Computed values

Electrons as charge carriers in Zr3Pd4Bi2Sb2 [I-42m] was studied in r2SCAN + SOC (remark: The undoped crystal's own electrons and holes change the coefficient by 10 μV/K or more up to 10¹⁸ per cm³ at 600 K and up to 10¹⁹ at 900 K, and the second set's often at heavier doping and lower temperature too. Those values hang on the gap, and on giving electrons and holes the same relaxation time. HSE06 gives these bands a gap of 0.78 eV), where its Seebeck coefficient at 900 K (doping 1e+18 per cm³) equals -148 μV/K, its Seebeck coefficient at 900 K (doping 1e+19 per cm³) equals -402 μV/K, its Seebeck coefficient at 900 K (doping 1e+20 per cm³) equals -320 μV/K and its Seebeck coefficient at 900 K (doping 1e+21 per cm³) equals -145 μV/K.